Simulation summary

ordered ZnS0.2Se0.6Te0.2 (space group Imm2), under biaxial strain of -1.6% in the (001) plane / RPBE / strain energy per atom: 2.583 meV atom⁻¹ / direction-averaged in-plane stress σ_ip (positive for tension): -0.989 GPa
GeSe, ultrathin sheet, -1% equibiaxial in-plane strain / GGA-PBEsol / strain energy per atom: 2.067 meV atom⁻¹ / average in-plane stress σ_2D (+ tensile, − compressive): -0.829 N/m
ordered Mg0.5Cd0.5CuO2 (space group Pm), shear strain of +2.4% between the [010] and [100] directions / r²SCAN (remark: doubtful) / strain energy per atom: 0.682 meV atom⁻¹ / shear stress: 0.710 GPa
InGaAlP3 (space group P3m1), under biaxial strain of +2% in the (0001) plane / GGA-PBEsol / strain energy per atom: 8.752 meV atom⁻¹ / direction-averaged in-plane stress σ_ip (positive for tension): 3.107 GPa
ordered AlP0.5As0.5 (space group P3m1), uniaxial ε_[0001] = -3%, ε_⊥ = 0 / GGA-PBE / strain energy per atom: 9.949 meV atom⁻¹ / uniaxial stress (tension positive): -4.839 GPa
wurtzite CuH, under biaxial strain of -1% in the (10-10) plane / GGA-PBE / strain energy per atom: 0.831 meV atom⁻¹ / direction-averaged in-plane stress σ_ip (positive for tension): -1.700 GPa
Ga4SbAs3 (space group P-43m), +1.5% uniaxial strain along [110] / GGA-PBEsol / strain energy per atom: 1.464 meV atom⁻¹ / uniaxial stress (tension positive): 1.428 GPa
CaZn2Cu3 (space group Cmmm), +1.5% [100] uniaxial strain / GGA-PBEsol / strain energy per atom: 0.919 meV atom⁻¹ / uniaxial stress (tension positive): 1.294 GPa
B2 NiMn, -3% [111] uniaxial strain / MACE-MPA-0 (machine-learned potential) / strain energy per atom: 11.48 meV atom⁻¹ / uniaxial stress (tension positive): -10.10 GPa
AuCuAl4 (space group Cccm), -1.2% [100] uniaxial strain / EAM (force field) / strain energy per atom: 0.324 meV atom⁻¹ / uniaxial stress (tension positive): -0.511 GPa
In2AlNAs2 (space group Imm2), shear strain of +2.4% between the [001] and [010] directions / PET-MAD-S 1.6 (machine-learned potential) / strain energy per atom: 1.784 meV atom⁻¹ / shear stress: 1.075 GPa
ordered In0.5Ga0.375Al0.125N (space group P-4), under biaxial strain of +1% in the (001) plane / GFN1-xTB (tight binding) / strain energy per atom: 1.036 meV atom⁻¹ / direction-averaged in-plane stress σ_ip (positive for tension): 1.110 GPa